Relaxed structures from a DFT study of Al(CH3)2 adsorbed on Al-terminated γ-TiAl(110) precovered with 4.4 N(CH3)2 per nm²

They can include metastable forms and reference structures, such as a clean host or a free molecule. Learned potentials proposed many of the starting structures, and made any amorphous part.

A slab (Al49C14H42N6Ti36), relaxed in rev-vdW-DF2 with the first 48 atoms held:
147
Lattice="12.1905 0 0 -4.0635 11.2331 0 0 0 25" pbc="T T F"
Al 0 1.404 6
Al 4.064 1.404 6
Al 8.127 1.404 6
Al 0 4.212 6
Al 4.064 4.212 6
Al 8.127 4.212 6
Al 0 7.021 6
Al 4.064 7.021 6
Al 8.127 7.021 6
Al 0 9.829 6
Al 4.064 9.829 6
Al 8.127 9.829 6
Ti 2.032 0 7.404
Ti 6.095 0 7.404
Ti 10.159 0 7.404
Ti 2.032 2.808 7.404
Ti 6.095 2.808 7.404
Ti 10.159 2.808 7.404
Ti -2.032 5.617 7.404
Ti 2.032 5.617 7.404
Ti 6.095 5.617 7.404
Ti -2.032 8.425 7.404
Ti 2.032 8.425 7.404
Ti 6.095 8.425 7.404
Al 0 1.404 8.808
Al 4.064 1.404 8.808
Al 8.127 1.404 8.808
Al 0 4.212 8.808
Al 4.064 4.212 8.808
Al 8.127 4.212 8.808
Al 0 7.021 8.808
Al 4.064 7.021 8.808
Al 8.127 7.021 8.808
Al 0 9.829 8.808
Al 4.064 9.829 8.808
Al 8.127 9.829 8.808
Ti 2.032 0 10.212
Ti 6.095 0 10.212
Ti 10.159 0 10.212
Ti 2.032 2.808 10.212
Ti 6.095 2.808 10.212
Ti 10.159 2.808 10.212
Ti -2.032 5.617 10.212
Ti 2.032 5.617 10.212
Ti 6.095 5.617 10.212
Ti -2.032 8.425 10.212
Ti 2.032 8.425 10.212
Ti 6.095 8.425 10.212
Al 8.126 1.407 11.622
Al -0.015 4.208 11.615
Al 4.061 4.238 11.638
Al 8.146 4.181 11.6
Al 4.088 6.992 11.629
Al 8.122 7.026 11.586
Al -0.021 7.055 11.62
Al 4.082 9.836 11.633
Al 8.108 9.854 11.608
Al 0.01 1.399 11.662
Al 4.058 1.393 11.653
Al -0.002 9.804 11.652
Ti 6.05 2.816 13.034
Ti 1.915 5.64 12.978
Ti 6.247 5.626 12.961
Ti 10.11 5.616 13.026
Ti -2.173 8.413 12.972
Ti 2.169 8.419 12.984
Ti 2.04 11.216 13.048
Ti 10.136 0.014 13.058
Ti 2.049 2.814 13.059
Ti 10.212 2.787 13.083
Ti 6.089 8.427 13.069
Ti -1.992 11.214 13.094
Al 8.083 1.44 14.313
Al 8.12 4.165 14.283
Al 8.093 9.843 14.297
Al 4.074 4.223 14.387
Al 0.03 4.252 14.351
Al -0.067 7.032 14.378
Al 4.128 6.983 14.425
Al 0.062 9.794 14.445
Al 0.102 1.37 14.586
Al 3.983 1.403 14.726
Al 8.09 7.02 14.745
Al 3.984 9.849 14.673
N 4.114 5.556 15.876
N -0.058 8.385 15.877
Al 10.496 3.013 16.074
H 6.198 5.298 16.15
H -2.13 8.764 16.1
H 2.025 5.619 16.153
H 2.024 8.175 16.284
N -0.334 1.611 16.505
N 3.967 9.939 16.523
H 10.468 0.001 16.592
N 4.252 1.361 16.56
H 5.642 2.931 16.598
H -1.32 5.567 16.589
N 8.117 7.019 16.607
H 6.51 0.146 16.676
C 5.313 5.555 16.741
C -1.282 8.417 16.701
H 5.425 8.463 16.741
H 1.376 2.853 16.773
H 0.315 4.895 16.756
H 8.589 4.986 16.829
C 2.931 5.486 16.756
C 1.063 8.164 16.814
H 7.6 9.037 16.847
C -0.755 4.664 16.855
H -1.157 11.029 16.923
H 7.997 3.042 17.086
H -1.517 7.419 17.098
C 11.283 0.441 17.188
H 5.475 6.541 17.195
H 8.826 1.505 17.283
C 0.781 2.114 17.328
C 5.087 2.282 17.291
C 8.977 2.593 17.295
H 2.885 4.508 17.267
H 0.928 7.201 17.333
C 3.097 10.766 17.318
H 8.002 10.914 17.344
C 3.683 0.375 17.443
C 8.377 5.873 17.438
C 7.892 8.166 17.448
C 4.742 9.062 17.358
H 2.976 6.274 17.526
H 1.442 1.279 17.591
H 5.192 4.824 17.552
H 1.064 8.95 17.581
H -1.138 9.092 17.558
H 0.383 10.904 17.834
H 5.832 1.762 17.925
H -0.906 4.475 17.937
H 4.097 8.371 17.948
H 7.727 0.201 17.997
H 4.486 2.916 17.979
H 8.79 8.438 18.043
H 2.457 10.154 17.984
H 7.517 5.633 18.102
H 9.248 6.029 18.11
H 5.35 9.624 18.098
H 10.884 0.719 18.181
H 7.085 7.98 18.187
H 3.22 0.843 18.336
H 0.417 2.57 18.266
H 9.253 2.875 18.329

A slab (Al49C14H42N6Ti36), relaxed in rev-vdW-DF2 with the first 48 atoms held:
147
Lattice="12.1905 0 0 -4.0635 11.2331 0 0 0 25" pbc="T T F"
Al 0 1.404 6
Al 4.064 1.404 6
Al 8.127 1.404 6
Al 0 4.212 6
Al 4.064 4.212 6
Al 8.127 4.212 6
Al 0 7.021 6
Al 4.064 7.021 6
Al 8.127 7.021 6
Al 0 9.829 6
Al 4.064 9.829 6
Al 8.127 9.829 6
Ti 2.032 0 7.404
Ti 6.095 0 7.404
Ti 10.159 0 7.404
Ti 2.032 2.808 7.404
Ti 6.095 2.808 7.404
Ti 10.159 2.808 7.404
Ti -2.032 5.617 7.404
Ti 2.032 5.617 7.404
Ti 6.095 5.617 7.404
Ti -2.032 8.425 7.404
Ti 2.032 8.425 7.404
Ti 6.095 8.425 7.404
Al 0 1.404 8.808
Al 4.064 1.404 8.808
Al 8.127 1.404 8.808
Al 0 4.212 8.808
Al 4.064 4.212 8.808
Al 8.127 4.212 8.808
Al 0 7.021 8.808
Al 4.064 7.021 8.808
Al 8.127 7.021 8.808
Al 0 9.829 8.808
Al 4.064 9.829 8.808
Al 8.127 9.829 8.808
Ti 2.032 0 10.212
Ti 6.095 0 10.212
Ti 10.159 0 10.212
Ti 2.032 2.808 10.212
Ti 6.095 2.808 10.212
Ti 10.159 2.808 10.212
Ti -2.032 5.617 10.212
Ti 2.032 5.617 10.212
Ti 6.095 5.617 10.212
Ti -2.032 8.425 10.212
Ti 2.032 8.425 10.212
Ti 6.095 8.425 10.212
Al 8.126 1.407 11.622
Al -0.014 4.208 11.614
Al 4.061 4.238 11.638
Al 8.146 4.181 11.6
Al 4.088 6.993 11.629
Al 8.122 7.026 11.586
Al -0.021 7.055 11.621
Al 4.082 9.837 11.633
Al 8.108 9.854 11.609
Al 0.01 1.399 11.662
Al 4.059 1.393 11.653
Al -0.002 9.804 11.652
Ti 6.05 2.816 13.034
Ti 1.917 5.641 12.976
Ti 6.246 5.627 12.962
Ti 10.11 5.615 13.027
Ti -2.173 8.412 12.973
Ti 2.17 8.421 12.984
Ti 2.04 11.216 13.049
Ti 10.137 0.014 13.058
Ti 2.05 2.813 13.058
Ti 10.212 2.788 13.082
Ti 6.089 8.427 13.07
Ti -1.992 11.213 13.095
Al 8.084 1.44 14.313
Al 8.119 4.165 14.283
Al 0.032 4.251 14.343
Al 8.093 9.843 14.298
Al 4.074 4.222 14.386
Al -0.067 7.031 14.379
Al 4.126 6.983 14.425
Al 0.062 9.793 14.445
Al 0.102 1.371 14.587
Al 3.982 1.403 14.727
Al 8.09 7.019 14.747
Al 3.983 9.85 14.675
N 4.111 5.555 15.876
N -0.058 8.384 15.877
Al 10.498 3.018 16.078
H 6.196 5.299 16.148
H -2.13 8.764 16.099
H 2.021 5.612 16.155
H 2.024 8.174 16.286
N -0.333 1.615 16.506
N 3.969 9.937 16.525
H 10.472 0.002 16.592
N 4.253 1.36 16.56
H 5.645 2.929 16.596
H -1.33 5.569 16.593
N 8.116 7.019 16.611
H 6.5 0.131 16.687
C 5.311 5.556 16.741
C -1.282 8.417 16.7
H 5.439 8.471 16.736
H 1.374 2.858 16.771
H 0.302 4.892 16.769
H 8.579 4.984 16.835
C 2.929 5.483 16.756
C 1.062 8.161 16.814
H 7.614 9.041 16.85
C -0.77 4.668 16.872
H -1.157 11.03 16.925
H 7.997 3.049 17.088
H -1.518 7.42 17.098
C 11.283 0.446 17.191
H 8.798 1.49 17.223
H 5.473 6.542 17.194
C 0.782 2.119 17.328
C 5.09 2.281 17.29
C 8.968 2.574 17.279
H 2.887 4.505 17.27
H 0.926 7.198 17.332
C 3.095 10.756 17.325
C 3.684 0.376 17.444
C 8.369 5.872 17.443
C 4.753 9.065 17.356
H 8.004 10.92 17.352
H 2.973 6.271 17.526
C 7.898 8.167 17.451
H 1.445 1.287 17.592
H 5.191 4.825 17.552
H 1.061 8.947 17.583
H -1.138 9.094 17.556
H 0.383 10.905 17.836
H 5.836 1.76 17.923
H 4.115 8.368 17.947
H 7.722 0.194 18.003
H 4.49 2.916 17.979
H -0.924 4.492 17.955
H 8.797 8.431 18.049
H 2.464 10.136 17.993
H 7.507 5.637 18.105
H 9.24 6.026 18.116
H 5.36 9.63 18.095
H 10.879 0.726 18.181
H 7.088 7.987 18.188
H 3.222 0.846 18.337
H 0.418 2.577 18.265
H 9.248 2.809 18.324

A slab (Al49C14H42N6Ti36), relaxed in rev-vdW-DF2 with the first 48 atoms held:
147
Lattice="12.1905 0 0 -4.0635 11.2331 0 0 0 25" pbc="T T F"
Al 0 1.404 6
Al 4.064 1.404 6
Al 8.127 1.404 6
Al 0 4.212 6
Al 4.064 4.212 6
Al 8.127 4.212 6
Al 0 7.021 6
Al 4.064 7.021 6
Al 8.127 7.021 6
Al 0 9.829 6
Al 4.064 9.829 6
Al 8.127 9.829 6
Ti 2.032 0 7.404
Ti 6.095 0 7.404
Ti 10.159 0 7.404
Ti 2.032 2.808 7.404
Ti 6.095 2.808 7.404
Ti 10.159 2.808 7.404
Ti -2.032 5.617 7.404
Ti 2.032 5.617 7.404
Ti 6.095 5.617 7.404
Ti -2.032 8.425 7.404
Ti 2.032 8.425 7.404
Ti 6.095 8.425 7.404
Al 0 1.404 8.808
Al 4.064 1.404 8.808
Al 8.127 1.404 8.808
Al 0 4.212 8.808
Al 4.064 4.212 8.808
Al 8.127 4.212 8.808
Al 0 7.021 8.808
Al 4.064 7.021 8.808
Al 8.127 7.021 8.808
Al 0 9.829 8.808
Al 4.064 9.829 8.808
Al 8.127 9.829 8.808
Ti 2.032 0 10.212
Ti 6.095 0 10.212
Ti 10.159 0 10.212
Ti 2.032 2.808 10.212
Ti 6.095 2.808 10.212
Ti 10.159 2.808 10.212
Ti -2.032 5.617 10.212
Ti 2.032 5.617 10.212
Ti 6.095 5.617 10.212
Ti -2.032 8.425 10.212
Ti 2.032 8.425 10.212
Ti 6.095 8.425 10.212
Al 0.027 1.383 11.613
Al 4.039 1.4 11.643
Al 8.125 1.435 11.645
Al 0.004 4.214 11.586
Al 4.043 4.243 11.641
Al 8.15 4.166 11.633
Al -0.019 7.048 11.59
Al 4.069 6.987 11.646
Al 8.136 7.019 11.617
Al 0.004 9.828 11.627
Al 8.116 9.841 11.613
Al 4.064 9.827 11.658
Ti 10.112 0.022 13.044
Ti 5.943 2.811 13.017
Ti 10.34 2.824 12.979
Ti 1.875 5.606 12.985
Ti 6.258 5.585 12.999
Ti 10.15 5.615 13.029
Ti -2.101 8.446 13.026
Ti 6.101 8.406 13.039
Ti 6.097 0.015 13.057
Ti 2.005 2.823 13.069
Ti 2.084 8.405 13.055
Ti -2.001 11.217 13.076
Al 0.032 1.375 14.348
Al -0.044 7.082 14.261
Al 0.049 9.788 14.313
Al 8.046 9.867 14.287
Al 8.139 1.407 14.39
Al 4.023 4.218 14.428
Al 8.214 4.175 14.434
Al 4.117 7.003 14.398
Al 4.101 1.379 14.614
Al 8.137 7.03 14.671
Al 4.053 9.824 14.712
Al -0.132 4.297 14.764
N 8.211 2.756 15.869
N 4.057 5.618 15.854
H 10.315 2.702 16.116
H 1.953 5.555 16.09
Al -1.909 11.034 16.123
H 6.113 2.749 16.186
H 6.154 5.598 16.197
N 3.591 1.161 16.529
H 2.318 2.85 16.481
H -0.91 6.656 16.459
N 8.143 7.078 16.523
N -0.185 4.668 16.597
N 3.998 9.829 16.575
C 9.41 2.644 16.728
C 2.848 5.727 16.694
H -1.929 8.536 16.72
H 7.098 8.891 16.677
C 7.044 2.655 16.764
H 9.218 5.297 16.8
C 5.217 5.662 16.762
H 2.156 8.819 16.76
H 5.828 10.841 16.826
H -0.258 0.905 16.894
H -0.224 8.998 16.897
H 1.129 11.064 16.939
C -1.259 9.354 17.029
C 3.074 2.391 17.135
C -0.364 5.992 17.151
H 2.795 6.718 17.162
C 0.563 0.274 17.269
H 7.058 1.675 17.267
H 9.406 1.691 17.273
H 0.268 2.732 17.283
H 3.895 3.116 17.285
H 5.21 6.607 17.33
C 7.531 8.108 17.318
C 8.601 6.008 17.369
H 0.588 6.491 17.428
C 2.96 9.237 17.386
C 5.013 10.407 17.424
C 4.567 0.565 17.462
H 7.075 3.44 17.538
H 9.43 3.457 17.47
H 5.165 4.833 17.491
H 2.875 4.98 17.504
H 8.224 10.558 17.567
C 0.1 3.741 17.667
H 7.758 5.455 17.841
H 5.217 1.343 17.884
H 6.712 7.713 17.955
H 3.361 8.428 18.034
H 8.263 8.573 18.011
H 2.616 2.195 18.121
H -0.968 5.956 18.076
H -1.395 9.51 18.117
H 5.451 9.653 18.11
H 2.513 9.978 18.082
H 4.593 11.202 18.078
H 0.934 0.744 18.199
H 9.217 6.394 18.204
H 4.062 0.064 18.305
H 0.997 4.036 18.251
H -0.737 3.693 18.397

A slab (Al49C14H42N6Ti36), relaxed in rev-vdW-DF2 with the first 48 atoms held:
147
Lattice="12.1905 0 0 -4.0635 11.2331 0 0 0 25" pbc="T T F"
Al 0 1.404 6
Al 4.064 1.404 6
Al 8.127 1.404 6
Al 0 4.212 6
Al 4.064 4.212 6
Al 8.127 4.212 6
Al 0 7.021 6
Al 4.064 7.021 6
Al 8.127 7.021 6
Al 0 9.829 6
Al 4.064 9.829 6
Al 8.127 9.829 6
Ti 2.032 0 7.404
Ti 6.095 0 7.404
Ti 10.159 0 7.404
Ti 2.032 2.808 7.404
Ti 6.095 2.808 7.404
Ti 10.159 2.808 7.404
Ti -2.032 5.617 7.404
Ti 2.032 5.617 7.404
Ti 6.095 5.617 7.404
Ti -2.032 8.425 7.404
Ti 2.032 8.425 7.404
Ti 6.095 8.425 7.404
Al 0 1.404 8.808
Al 4.064 1.404 8.808
Al 8.127 1.404 8.808
Al 0 4.212 8.808
Al 4.064 4.212 8.808
Al 8.127 4.212 8.808
Al 0 7.021 8.808
Al 4.064 7.021 8.808
Al 8.127 7.021 8.808
Al 0 9.829 8.808
Al 4.064 9.829 8.808
Al 8.127 9.829 8.808
Ti 2.032 0 10.212
Ti 6.095 0 10.212
Ti 10.159 0 10.212
Ti 2.032 2.808 10.212
Ti 6.095 2.808 10.212
Ti 10.159 2.808 10.212
Ti -2.032 5.617 10.212
Ti 2.032 5.617 10.212
Ti 6.095 5.617 10.212
Ti -2.032 8.425 10.212
Ti 2.032 8.425 10.212
Ti 6.095 8.425 10.212
Al 0.027 1.383 11.612
Al 4.039 1.401 11.643
Al 8.125 1.436 11.645
Al 0.004 4.215 11.586
Al 4.043 4.244 11.642
Al 8.151 4.168 11.633
Al -0.019 7.049 11.59
Al 4.068 6.987 11.646
Al 8.136 7.02 11.618
Al 0.004 9.828 11.627
Al 8.115 9.842 11.612
Al 4.063 9.828 11.657
Ti 10.111 0.025 13.044
Ti 5.943 2.813 13.018
Ti 10.341 2.826 12.979
Ti 1.875 5.607 12.985
Ti 6.257 5.585 12.999
Ti 10.151 5.618 13.029
Ti -2.101 8.448 13.027
Ti 6.099 8.408 13.038
Ti 6.098 0.018 13.057
Ti 2.005 2.824 13.069
Ti 2.086 8.406 13.054
Ti -2.001 11.218 13.076
Al 0.034 1.376 14.348
Al -0.043 7.084 14.261
Al 0.05 9.789 14.311
Al 8.045 9.87 14.284
Al 8.138 1.411 14.394
Al 4.021 4.219 14.429
Al 8.218 4.179 14.433
Al 4.116 7.003 14.4
Al 4.101 1.381 14.614
Al 8.13 7.033 14.671
Al 4.055 9.826 14.71
Al -0.135 4.299 14.764
N 8.218 2.762 15.871
N 4.053 5.619 15.856
H 10.322 2.666 16.109
H 1.948 5.561 16.093
Al -1.912 11.036 16.125
H 6.121 2.769 16.196
H 6.15 5.599 16.2
N 3.597 1.155 16.529
H 2.331 2.848 16.497
H -0.929 6.654 16.453
N 8.119 7.101 16.523
N -0.187 4.673 16.596
H 7.065 8.912 16.65
N 3.996 9.839 16.571
C 9.42 2.659 16.728
C 2.845 5.723 16.698
H -1.948 8.539 16.729
C 7.053 2.682 16.772
H 9.19 5.323 16.825
C 5.213 5.659 16.765
H 2.17 8.8 16.757
H 5.806 10.887 16.819
H -0.258 0.932 16.882
H -0.243 8.997 16.91
H 1.136 11.051 16.915
C -1.277 9.357 17.04
C 3.088 2.383 17.146
C -0.377 5.997 17.147
H 2.796 6.708 17.178
C 0.556 0.292 17.259
H 7.067 1.712 17.295
H 9.394 1.731 17.315
H 0.289 2.745 17.288
H 3.913 3.103 17.297
H 5.206 6.601 17.338
C 7.497 8.138 17.302
C 4.58 0.55 17.449
H 9.467 3.503 17.432
C 8.582 6.047 17.387
H 0.572 6.505 17.421
C 2.969 9.229 17.383
C 4.999 10.441 17.419
H 7.091 3.482 17.531
H 5.161 4.827 17.489
H 2.872 4.966 17.499
H 8.205 10.58 17.55
C 0.109 3.752 17.668
H 5.237 1.324 17.869
H 7.74 5.508 17.877
H 6.675 7.747 17.937
H 3.385 8.424 18.028
H 8.222 8.612 17.995
H 2.634 2.183 18.133
H -0.979 5.958 18.073
H -1.416 9.513 18.128
H 5.45 9.701 18.111
H 2.512 9.961 18.081
H 4.561 11.231 18.067
H 0.924 0.756 18.193
H 9.207 6.449 18.209
H 4.083 0.045 18.294
H 1.004 4.059 18.251
H -0.726 3.698 18.399

A slab (Al49C14H42N6Ti36), relaxed in rev-vdW-DF2 with the first 48 atoms held:
147
Lattice="12.1905 0 0 -4.0635 11.2331 0 0 0 25" pbc="T T F"
Al 0 1.404 6
Al 4.064 1.404 6
Al 8.127 1.404 6
Al 0 4.212 6
Al 4.064 4.212 6
Al 8.127 4.212 6
Al 0 7.021 6
Al 4.064 7.021 6
Al 8.127 7.021 6
Al 0 9.829 6
Al 4.064 9.829 6
Al 8.127 9.829 6
Ti 2.032 0 7.404
Ti 6.095 0 7.404
Ti 10.159 0 7.404
Ti 2.032 2.808 7.404
Ti 6.095 2.808 7.404
Ti 10.159 2.808 7.404
Ti -2.032 5.617 7.404
Ti 2.032 5.617 7.404
Ti 6.095 5.617 7.404
Ti -2.032 8.425 7.404
Ti 2.032 8.425 7.404
Ti 6.095 8.425 7.404
Al 0 1.404 8.808
Al 4.064 1.404 8.808
Al 8.127 1.404 8.808
Al 0 4.212 8.808
Al 4.064 4.212 8.808
Al 8.127 4.212 8.808
Al 0 7.021 8.808
Al 4.064 7.021 8.808
Al 8.127 7.021 8.808
Al 0 9.829 8.808
Al 4.064 9.829 8.808
Al 8.127 9.829 8.808
Ti 2.032 0 10.212
Ti 6.095 0 10.212
Ti 10.159 0 10.212
Ti 2.032 2.808 10.212
Ti 6.095 2.808 10.212
Ti 10.159 2.808 10.212
Ti -2.032 5.617 10.212
Ti 2.032 5.617 10.212
Ti 6.095 5.617 10.212
Ti -2.032 8.425 10.212
Ti 2.032 8.425 10.212
Ti 6.095 8.425 10.212
Al -0.013 1.4 11.569
Al 4.049 1.362 11.621
Al 8.151 1.442 11.644
Al 0.037 4.23 11.597
Al 4.028 4.198 11.599
Al 4.033 7.037 11.6
Al 8.136 6.986 11.634
Al 0.035 7.063 11.645
Al 4.081 9.831 11.634
Al 8.105 9.784 11.63
Al 8.138 4.23 11.699
Al 0.002 9.843 11.658
Ti 5.968 5.612 12.946
Ti -2.162 11.187 12.942
Ti 10.158 0.004 13.044
Ti 2.022 2.785 12.979
Ti 6.005 2.783 12.98
Ti 10.276 2.854 12.988
Ti -1.845 5.637 13.018
Ti 6.072 8.411 13.038
Ti 2.16 11.222 13.022
Ti 2.01 5.656 13.089
Ti -1.997 8.399 13.109
Ti 2.03 8.476 13.096
Al -0.004 1.387 14.238
Al 4.056 4.199 14.314
Al 4.053 7.018 14.289
Al 8.153 7.031 14.305
Al 4.022 1.432 14.361
Al 8.108 1.399 14.437
Al 0.022 4.167 14.452
Al -0.07 9.879 14.487
Al 8.12 4.174 14.573
Al -0.02 7.052 14.679
Al 8.007 9.794 14.694
Al 4.35 9.829 14.82
N 8.059 5.743 15.809
N 3.936 0.146 15.871
N 8.215 2.683 15.972
Al 1.863 5.333 16.004
H 10.288 2.327 16.099
H 10.1 5.322 16.122
H 5.968 5.827 16.125
H 1.828 0.136 16.193
H 6.025 0.158 16.156
H 2.146 8.374 16.211
H 6.159 3.054 16.376
N 8.065 9.917 16.549
H 10.608 0.121 16.606
H 1.221 2.813 16.572
C 9.268 5.81 16.648
C 6.893 6.124 16.636
N 0.696 6.844 16.598
C 2.757 0.334 16.739
C 5.109 0.27 16.748
H -0.427 3.454 16.665
C 0.635 3.736 16.693
H 4.799 7.628 16.686
N 4.303 9.666 16.678
C 9.446 2.532 16.773
H 9.561 6.844 16.85
H 6.876 7.213 16.787
C 7.102 2.894 16.92
H -2.445 8.711 16.907
C 1.438 8.052 16.987
H 7.784 0.389 17.134
H 2.739 1.366 17.139
H 5.103 1.252 17.247
H 0.727 8.878 17.167
H 4.179 5.665 17.345
C 7.328 10.94 17.253
H 9.658 3.432 17.366
H 3.611 3.985 17.405
C 3.28 5.04 17.399
C 4.72 8.479 17.379
H 9.35 1.694 17.478
C -3.284 9.175 17.453
H 1.026 10.736 17.539
H -0.142 0.544 17.592
H 6.989 2.039 17.603
H 7.305 3.772 17.55
H 9.094 5.312 17.619
H -0.746 5.632 17.614
H 6.929 5.644 17.628
C 3.966 10.684 17.639
H -1.24 10.883 17.6
H 0.781 4.085 17.731
C -0.146 6.529 17.768
H 1.991 7.876 17.927
H 5.709 8.607 17.868
H -0.817 7.375 18.002
H 8.356 8.378 18
H 4.005 8.196 18.178
H -2.849 9.83 18.232
H 6.843 10.537 18.163
H 3.096 10.391 18.267
H 4.798 10.885 18.346
H 2.813 5.225 18.386
H 0.492 6.366 18.658

A slab (Al48C12H36N6Ti36), relaxed in rev-vdW-DF2 with the first 48 atoms held:
138
Lattice="12.1905 0 0 -4.0635 11.2331 0 0 0 25" pbc="T T F"
Al 0 1.404 6
Al 4.064 1.404 6
Al 8.127 1.404 6
Al 0 4.212 6
Al 4.064 4.212 6
Al 8.127 4.212 6
Al 0 7.021 6
Al 4.064 7.021 6
Al 8.127 7.021 6
Al 0 9.829 6
Al 4.064 9.829 6
Al 8.127 9.829 6
Ti 2.032 0 7.404
Ti 6.095 0 7.404
Ti 10.159 0 7.404
Ti 2.032 2.808 7.404
Ti 6.095 2.808 7.404
Ti 10.159 2.808 7.404
Ti -2.032 5.617 7.404
Ti 2.032 5.617 7.404
Ti 6.095 5.617 7.404
Ti -2.032 8.425 7.404
Ti 2.032 8.425 7.404
Ti 6.095 8.425 7.404
Al 0 1.404 8.808
Al 4.064 1.404 8.808
Al 8.127 1.404 8.808
Al 0 4.212 8.808
Al 4.064 4.212 8.808
Al 8.127 4.212 8.808
Al 0 7.021 8.808
Al 4.064 7.021 8.808
Al 8.127 7.021 8.808
Al 0 9.829 8.808
Al 4.064 9.829 8.808
Al 8.127 9.829 8.808
Ti 2.032 0 10.212
Ti 6.095 0 10.212
Ti 10.159 0 10.212
Ti 2.032 2.808 10.212
Ti 6.095 2.808 10.212
Ti 10.159 2.808 10.212
Ti -2.032 5.617 10.212
Ti 2.032 5.617 10.212
Ti 6.095 5.617 10.212
Ti -2.032 8.425 10.212
Ti 2.032 8.425 10.212
Ti 6.095 8.425 10.212
Al 0.01 1.395 11.646
Al 8.121 1.407 11.619
Al -0.006 4.224 11.602
Al 4.062 4.232 11.637
Al 8.141 4.176 11.599
Al 4.091 6.997 11.627
Al 8.123 7.02 11.593
Al -0.016 7.057 11.632
Al 4.083 9.835 11.633
Al 8.107 9.842 11.608
Al 4.051 1.395 11.658
Al -0.003 9.809 11.65
Ti 2.017 2.817 13.042
Ti 10.206 2.784 13.02
Ti 6.231 5.61 12.977
Ti 10.135 5.613 13.026
Ti 1.95 5.655 12.956
Ti -2.161 8.419 12.972
Ti 2.176 8.435 12.992
Ti 6.086 11.225 13.038
Ti 6.033 2.808 13.055
Ti 6.096 8.407 13.076
Ti -2.022 11.217 13.073
Ti 2.028 11.224 13.053
Al 8.116 1.44 14.302
Al 8.137 4.142 14.284
Al 0.01 4.261 14.297
Al 8.086 9.832 14.32
Al 4.068 4.224 14.407
Al -0.048 7.022 14.42
Al 0.03 9.817 14.435
Al 4.108 6.982 14.452
Al 0.155 1.395 14.669
Al 3.931 1.41 14.726
Al 8.162 6.986 14.707
Al 4.036 9.851 14.652
N 4.063 5.562 15.906
N -0.011 8.419 15.872
H -2.11 8.603 16.123
H 1.956 5.537 16.202
H 6.171 5.671 16.185
H 2.09 8.332 16.229
N -0.271 1.653 16.447
H 10.443 0.148 16.512
N 4.059 10.009 16.493
H 6.754 0.365 16.56
N 3.977 1.373 16.58
H 9.036 4.853 16.569
N 8.262 6.823 16.556
C -1.219 8.397 16.725
H 2.266 0.15 16.773
H 5.709 2.551 16.806
H 1.118 3.2 16.756
C 2.881 5.451 16.788
C 5.259 5.548 16.78
C 1.148 8.382 16.789
H 5.348 8.388 16.775
H 7.637 8.795 16.976
C 10.849 0.963 17.13
C 0.237 2.749 17.239
H -1.334 7.407 17.197
C 3.341 11.018 17.231
H 2.882 4.478 17.309
H 5.318 4.608 17.345
C 8.697 5.64 17.264
C 3.026 0.647 17.394
H 10.005 1.65 17.364
C 4.931 2.063 17.415
H -0.524 3.549 17.395
C 4.767 9.111 17.366
H 1.158 9.29 17.415
H 5.202 6.374 17.508
H 1.066 7.509 17.459
C 7.932 7.869 17.496
H -1.135 9.154 17.519
H 2.904 6.246 17.552
H 8.084 0.489 17.756
H 7.891 5.213 17.901
H 9.553 5.853 17.941
H 4.438 2.835 18.045
H 4.073 8.546 18.031
H 5.475 9.645 18.033
H 2.694 10.569 18.015
H -0.528 11.115 18.02
H 11.195 0.539 18.097
H 2.499 1.321 18.1
H 5.432 1.37 18.122
H 0.545 2.408 18.249
H 7.094 7.578 18.164
H 8.788 8.111 18.162
